Computed values

Task: estimate the r²SCAN result for interstitial Au in monoclinic HfO2 (P21/c) (net spin 1 μB at charge 0 and 0 μB at charge -1) (remark: one charge is never the lowest (negative U); the host also self-traps holes; such energies were too low in their lab check).
Answer: photon energy of vertical emission on hole capture at charge -1, if radiative 1.22 eV and E_opt (vertical), hole photoionization to the valence band from charge 0 3.86 eV